First-principles data

At the r²SCAN level, orthorhombic Rb$_3$AuPb$_4$ [Pmmn] shows a volume of 41.5 Å^3/atom.